Computed values

Compound & Space group & System & Theory & Remark & Result \\
\hline
Ge₂P₂S₆ & Pc, no. 7 & Cl_{S} center, 2a site (0.48, 0.45, 0.28), most favorable growth conditions for the defect & r2SCAN+rVV10 with HSE06 band edges & - & formation energy with Fermi level in mid gap 0.89 eV \\
SrSbS₂F & P1̄, no. 2 & Li_{Sr} center, 2i site at (0.23, 0.48, 0.11), under the growth conditions most favorable for the defect & r2SCAN+rVV10 with HSE06 band edges & further charges may be stable & formation energy with Fermi level at valence band top (charge 0) 1.87 eV; formation energy with Fermi level at valence band top (charge -1) 2.57 eV \\
SrAl₂SiO₃N₂ & P2₁2₁2₁, no. 19 & (001)-oriented surface, top layer O, then SrAlO & DFT-r2SCAN & - & surface energy 1.48 J/m² \\
CuZr₂S₄ & Fd3̄m, no. 227 & (111)-oriented surface, top layer half a plane of Zr, then Cu & DFT-r2SCAN & - & outer atoms move out from slab middle (Zr) -0.55 Å \\